{"formula": "bare Ru(0001)", "case": "surface Ru atom (bonded to 9 Ru, and to Cl of the adsorbate; level with the adsorbate-free surface's top heavy atom; one of 4 alike) beside the adsorbed product of the step WCl5 → WCl4* + Cl*, coverage 0.99 per nm²", "xc": "RPBE ΔSCF on r2SCAN+rVV10 geometries", "remark": "its lab check passed, but had no case like this; the product may have lower forms", "core-level Ru 3d5/2 binding energy (from the Fermi level, calibrated to one measured line) [eV]": 279.74, "core-level Ru 3d5/2 binding-energy shift (relative to the substrate's own line) [eV]": -0.26}
{"formula": "thermal ALD of RhSi on Si-terminated MnP-type RhSi(011) (b < a < c) using Rh(CH₂CHCH₂)(CO)₂ followed by SiH₂I₂", "case": "doses: 10 Pa for 2 s then 100 Pa for 10 s, with 5 s purges", "xc": "a mean-field microkinetic model on rev-vdW-DF2 (worse than guessing on published processes)", "remark": "this model missed its lab check; growth from the precursor alone may be false; the model has no sink for the precursor's carbon, so any that stays limits growth; no growth of RhSi, with solid C favoured; that may be false, as this functional puts deposition too far uphill", "net Rh growth per cycle (100 °C) [atoms/nm²]": 0.00, "net Si growth per cycle (100 °C) [atoms/nm²]": 0.00}
{"formula": "clean (111) surface of copper", "case": "surface Cu atom (bonded to 9 Cu, and to Cl of the adsorbate; level with the adsorbate-free surface's top heavy atom; one of 6 alike) beside reacted Cl2 (split into 2 × Cl (on Cu)), surface concentration Γ = 1.14 nm⁻²", "xc": "RPBE ΔSCF on r2SCAN+rVV10 geometries", "remark": "other products may be lower", "core-level Cu 2p3/2 binding energy (from the Fermi level, calibrated to one measured line) [eV]": 932.58, "core-level Cu 2p3/2 binding-energy shift (relative to the substrate's own line) [eV]": -0.23}
{"formula": "Ti₂N", "sg": "P4₂/mnm", "case": "silver-for-nitrogen substitution", "xc": "RPBE on r2SCAN geometries", "remark": "not checked against measurements", "solution energy (against bulk Ag and N2) [eV]": 8.34}
{"formula": "β-phase ZrF₄(100) with a single added ZrF₄ unit", "case": "reaction Zr(hfac)* + 3 F* → ZrF3(hfac)(g) at the added Zr atom (originally bonded to 6 F), lateral cell area of 1.54 nm²", "xc": "HSE06-D3(BJ)//r2SCAN+rVV10", "remark": "not checked against measurements", "desorption energy of the etch product [eV]": 2.09}
{"formula": "3C-SiC", "sg": "F4̄3m", "case": "boron–boron complex (B_Si–B_Si), lowest formation energy configuration for each q", "xc": "DFT (r2SCAN)", "remark": "the pair may not be bound; not checked against measurements", "transition level above valence band (-1/-2) [eV]": 0.90, "pressure coefficient of the transition level's height above the valence band (-1/-2) [meV/GPa]": -10, "pressure coefficient of the transition level's depth below the conduction band (-1/-2) [meV/GPa]": 7}
{"formula": "step in which adsorbed CHC and adsorbed O react to give adsorbed C2 and adsorbed OH on Rh(111)", "xc": "RPBE//rev-vdW-DF2", "activation barrier from the separately adsorbed reactants [eV]": 1.72}
{"formula": "surface-fluorinated rutile SnO₂(110) with F in terminal (4.7 nm⁻²) and bridging (4.7 nm⁻²) sites, plus 2 F in place of each of 1.6 O atoms per nm²", "case": "lateral cell area of 1.29 nm²", "xc": "r2SCAN+rVV10", "remark": "a rebuilt layer, which a real surface needn't reach; from a provisional projection; sensitive to the slab's thickness", "mean F-Sn ICOHP (added F bonded to 2 Sn) [eV]": -3.52, "mean F-Sn bond order ICOBI (added F bonded to 2 Sn)": 0.33}